Simulation summary

We ran MACE-MPA-0 (machine-learned potential) on MgPb2SnSe4 (space group P2/m, no. 10) and found that its heat of formation is -0.7 eV atom⁻¹. When HfVSe4 (space group P2/m, no. 10) is calculated with r²SCAN+D3(BJ), the heat of formation is -1.1 eV atom⁻¹. We ran PBEsol on Sr2CdMoO6 (space group I4/m, no. 87) and found that its heat of formation is -2.3 eV atom⁻¹. When SrCuAgGeS3Se (space group P1, no. 1) is calculated with PET-OMat-S (machine-learned potential), the heat of formation is -0.7 eV atom⁻¹. We ran PET-OMat-S (machine-learned potential) on Ti2ZnN (space group R-3m) and found that its heat of formation is -1.1 eV atom⁻¹. When NaCaCoH6 (space group F-43m, no. 216) is calculated with LDA, the heat of formation is -0.6 eV atom⁻¹. We ran mBEEF on Pt4Ni3PdSi4 (space group I-42m, no. 121) (remark: doubtful: it includes the strain energy of another functional's geometry) and found that its heat of formation is -0.6 eV atom⁻¹. We ran PBEsol on Pb2SnS2Se (space group I4/mmm, no. 139) and found that its heat of formation is -0.5 eV atom⁻¹.